DFT results

PBEsol run on Sr2HfSnO6 in P4/mmm, tetragonal finished: theoretical band gap = 2.75 eV